r²SCAN with semicore states run on amorphous mixed oxide of indium, gallium and zinc in the atomic proportions 2:1:1, O atom (bonded to 3 In and 1 Zn at 1.97 to 2.26 Å), defect-free, quenched sample 2 (remark: such values missed their lab check; a learned potential made the glass) finished: C_Q(¹⁷O) = -1.31 MHz
r²SCAN+rVV10 run on unsupported (001) nanosheet comprising 6 cationic layers of t-HfO2 (P42/nmc), indexed on a 3.6 × 3.6 × 5.2 Å cell, bare (remark: not checked against measurements) finished: cation-plane spacing d(1–2), numbered from the outermost plane, mean of top and bottom = 2.634 Å, cation-plane spacing d(2–3), numbered from the outermost plane, mean of top and bottom = 2.600 Å, cation-plane spacing d(3–4), numbered from the outermost plane, mean of top and bottom = 2.594 Å
harmonic transition-state theory on r²SCAN+rVV10//rev-vdW-DF2 run on dissociation step *CH3C → *CH3 + *C on the (10-11) facet of Ru (remark: the same calculation in rev-vdW-DF2 missed its lab check on barriers) finished: 200 °C forward rate constant, log10(k/s⁻¹) = -0.6, 300 °C forward rate constant, log10(k/s⁻¹) = 1.8, 400 °C forward rate constant, log10(k/s⁻¹) = 3.5, log10 of the backward rate constant in site⁻¹ s⁻¹ at 300 °C and unit coverages = -1.2
PW6B95-D3(BJ)//ωB97X-D3(BJ) run on the reactant complex of the gas-phase insertion Pt(MeCp)(CH3)3 + SiH2 → Pt(SiH2CH3)(MeCp)(CH3)2, singlet (remark: not checked against measurements) finished: enthalpy at 298 K with respect to the infinitely separated reactants = -39.8 kJ mol⁻¹
r²SCAN+rVV10 run on (101) surface of α-cristobalite SiO2 with 4.9 Q³ silanols/nm², band of the Si-O stretch of OH bonded to Si (mixed with the motion of the slab's own bonds; bend of OH bonded to Si; the higher in wavenumber of 2 such; one mode per cell) at the reacting site after the step O-H* + SiPh(OMe)3 → O-SiPh(OMe)2* + MeOH, 1.6 nm² cell (remark: such values missed their lab check in r2SCAN+rVV10; the product may have lower forms) finished: vibrational frequency in the harmonic approximation = 1007 1/cm, harmonic vibrational frequency upon H-to-D isotopic substitution = 973 1/cm
r2SCAN run on amorphous mixed oxide of indium, gallium and zinc in the atomic proportions 1:3:2, Ga atom (bonded to 5 O; to 4 O without the defect; 3.31 Å from the defect) at an O vacancy (charge +2; the missing O was bonded to 1 In, 1 Ga and 1 Zn; nearest metals Zn at 2.4 Å, In at 2.5 Å, Ga at 2.8 Å, Zn at 3.1 Å and Zn at 3.3 Å) (remark: not checked against measurements; a learned potential made the glass; without the cell's charged background, about 0.2 eV higher per unit of positive charge; with the core hole its sign may differ) finished: initial-state Ga 1s core-level binding energy shift relative to the Ga average in the defect-free film = 0.27 eV, change in the atom's initial-state Ga 1s binding energy on introducing the defect = 0.11 eV
a collision-limit estimate on ωB97M(2)//PBE0-D3(BJ) run on the gas-phase reaction La(guan)3 → La(guan)2 + guan, guan: N,N'-diisopropyl-2-dimethylamidoguanidinato (remark: not checked against measurements; the functionals disagree widely) finished: upper bound on log10(k∞/s⁻¹) at 200 °C = -30.3, upper bound on log10(k∞/s⁻¹) at 300 °C = -21.0, upper bound on log10(k∞/s⁻¹) at 400 °C = -14.5
scalar-relativistic r²SCAN run on Pd–Hf pair (neutral atoms, isolated), lowest electronic state found, spin-unrestricted finished: S² expectation value at an internuclear distance of 0.8 Å = 2.02, S² expectation value at an internuclear distance of 0.9 Å = 2.04, S² expectation value at an internuclear distance of 1 Å = 2.02, S² expectation value at an internuclear distance of 1.1 Å = 2.04, S² expectation value at an internuclear distance of 1.2 Å = 2.16, S² expectation value at an internuclear distance of 1.3 Å = 2.01
r²SCAN+rVV10//rev-vdW-DF2 run on the reaction Si3H8* → SiH3SiHSiH3* + H* on Si-terminated tetragonal MoSi2(112) precovered with 12.1 O per nm², 1.24 nm² cell (remark: not checked against measurements; the surface itself rearranges; the layer has a lower arrangement that the search missed; may include a further rebuilding of the surface) finished: reaction energy with each species adsorbed separately = -0.60 eV
transition-state theory on optB88-vdW//r²SCAN+rVV10 run on a-Si3N4 slab terminated by NH2 (4.3 nm⁻²) and NH (4.3 nm⁻²), reaction N-H* + Ru(C6H6)(chd) → N-Ru(C6H6)(chd·H)* (Ru(C6H6)(chd) = (benzene)(1,3-cyclohexadiene)ruthenium) at a full inhibitor layer of acetylacetone (enol) (bound by Hacac + NH2* → C5H7O2* + NH3; 3.4 per nm²), less one molecule per cell,, 1.16 nm² cell, gas at 10 Pa (remark: not checked against measurements; a spectator ligand has slipped on or left its metal; an unconfirmed saddle; its edge-sharing tetrahedra may be unusually reactive; one patch of a glass that a learned potential made; the slab has a lower form; with estimated vibrations) finished: log10 k_fwd (k_fwd in s⁻¹, adsorbed reactant) at 250 °C = -9.1
PBE0-D3(BJ) run on gaseous WF6(thf), thf: tetrahydrofuran finished: interatomic distance between the central tungsten atom and the fluorine atom of the ligand = 1.858 Å, interatomic distance between the central tungsten atom and the oxygen atom of the ligand = 2.253 Å, q(W) of the central atom, IAO = 2.46 e, net Bader charge on the W center = 3.52 e
optB88-vdW on rev-vdW-DF2 geometries run on bare Ta(110), ordered monolayer of the carboxylic acid C13H26O2 (R-COOH → RCOO* + ½ H2, R = dodecyl) (remark: this kind of calculation missed its lab check; at one density or more, a carboxylate has bent over, and binds through its carbon too) finished: surface coverage that minimizes the energy per molecule (out of 3.72, 4.35 and 5.21) = 3.72 molecules/nm²